First-principles data

Mg3ZnS4 in P-43m, no. 215 / DFT-HSE06 / theoretical energy band gap: 4.09 eV
AsS in P63/mmc, at 4.5 GPa / DFT-r2SCAN / theoretical energy band gap: 0.00 eV [expt.: AsS (realgar, P21/c) at ambient pressure: optical gap 2.4 eV (photoconductivity)]
PbSnS2 in P2_1/m, no. 11 / M06-HF / theoretical energy band gap: 5.60 eV [expt.: PbSnS2 (Pnma): optical gap 1.05 eV]
C8H9NOS in P-1, at 1.5 GPa / HSE06+D3 / theoretical energy band gap: 4.49 eV
Cu3Au-type Pt3Sn, +3.6% [110]/[001] shear strain / DFT-HSE06 / theoretical energy band gap: 0.00 eV
Hf4TiSe8Te2 in P3m1, no. 156 / LAK / theoretical energy band gap: 0.00 eV
Te2Se in R3m, +2.4% biaxial strain in the (0001) plane / M05-2X / theoretical energy band gap: 2.26 eV
NaTaF3 in Imma / N12 (remark: doubtful: the cells may be in different spin or electronic states, so their differences needn't come from the stated change) / theoretical energy band gap: 0.00 eV